First-principles data

crystal & space group & system & theory & net magnetization [μB per atom] & observed \\
\hline
tetragonal SRO & I4/mcm, No. 140 & uniaxially strained by -2% along [001] & DFT-r2SCAN & 0.40 & unstrained SrRuO3 (orthorhombic): saturation moment per atom 0.28 μB (low temperature) \\
Ni4MnCu3 & Fmm2 & - & DFT (LDA) & 0.60 & - \\
BaLaCoO₄ & I4mm, No. 107 & - & DFT-r2SCAN & 0.42 & - \\
In₃Ti₃AlAs₇ & R3m, No. 160 & - & DFT-HSE06 & 0.13 & - \\